Calculated properties

H-terminated Si0.5Ge0.5(100)-(2×1) with one H per dimer atom, etch step (*GeH)(*Si)2SiH + HCl(g) → (*Si)2SiHCl + *GeH2 (HCl breaking the Si-Ge dimer bond), Si site with initial bond lengths Si–H 1.49 Å, Si–Si 2.35 and 2.36 Å, Si–Ge 2.46 Å, cleavage of the 2.46 Å bond, 1.22 nm² surface cell / r2SCAN+rVV10 (remark: one random arrangement of the alloy) / change in the cell's outward dipole (after the step, with any gaseous product gone, from the surface before the step): -0.11 e Å
α-quartz SiO2(10-10) with 7.6 vicinal silanols per nm², etch step (*O)SiF3 + HF(g) + HF(g) → *OH + HF(g) + SiF4(g) (HF breaking the last Si-O back bond, with a second HF as the proton's relay; once the site has reacted with 2 HF), simulation cell of 1.31 nm² / r2SCAN+rVV10 / change in the cell's outward dipole (after the step, with any gaseous product gone, from the surface before the step): 0.03 e Å
H-Ge(110) surface with each top Ge atom singly terminated, etch step (*Ge)(*GeH)GeF2 → the surface without it + GeF2(g) (GeF2 leaving; once the site has reacted with 1 HF), simulation cell of 1.36 nm² / r2SCAN+rVV10 / change in the cell's outward dipole (at the transition state, from the surface before the step): -0.29 e Å / change in the cell's outward dipole (after the step, with any gaseous product gone, from the surface before the step): 0.20 e Å
H-Si(110) surface with each top Si atom singly terminated, etch step (*Si)Si(OH)3 + H2O(g) + H2O(g) → *SiH + H2O(g) + Si(OH)4(g) (H2O breaking the last Si-Si back bond, with a second H2O as the proton's relay; once the site has reacted with 2 H2O), simulation cell of 1.25 nm² / r2SCAN+rVV10 (remark: may include the relief of strain in an etched pit) / change in the cell's outward dipole (after the step, with any gaseous product gone, from the surface before the step): -0.08 e Å
bare (-111) surface of monoclinic HfO2, reaction Si2Cl6 → SiCl3* + SiCl3* (dissociative adsorption; SiCl3 = trichlorosilyl), in-plane supercell area of 1.31 nm² / r2SCAN+rVV10 / change in the cell's outward dipole (after the step, with any gaseous product gone, from the surface before the step): 0.03 e Å
β-Si3N4(0001) with 6.0 NH2 and 6.0 NH per nm², etch step (*N)2(*NH)Si(OH) + H2O(g) + NH3(g) → (*N)2Si(OH)2···*NH2 + NH3(g) (H2O adding across the Si-N back bond (to *NH), with NH3 as the proton's relay), 1.50 nm² cell / r2SCAN+rVV10 (remark: the saddle covers only a later part of the step) / change in the cell's outward dipole (at the transition state, from the surface before the step): 0.22 e Å
hydroxylated wurtzite ZnO(10-10), with 3.0 terminal OH, 3.0 bridging OH and 3.0 H2O per nm², etch step *Zn + *OH + HBr(g) → *Zn-Br + H2O(g) (HBr turning OH into H2O), simulation cell of 1.34 nm² / r2SCAN+rVV10 / change in the cell's outward dipole (after the step, with any gaseous product gone, from the surface before the step): -0.26 e Å
hydroxylated bixbyite In2O3(111) (3.4 bridging OH nm⁻²), etch step *In + *OH + HBr(g) → *In-Br + H2O(g) (HBr turning OH into H2O), simulation cell of 1.78 nm² / r2SCAN+rVV10 / change in the cell's outward dipole (after the step, with any gaseous product gone, from the surface before the step): -0.28 e Å